First-principles data

Nb4WMo5 in No. 123
functional: HSE06
average DOS within approximately ±0.2 eV of the Fermi level: 0.496 states/eV per atom

Hf3ZrIn3 in P63/m, (0001) surface, 12.5 Å film
functional: optB88-vdW
average DOS within approximately ±0.2 eV of the Fermi level: 0.951 states/eV per atom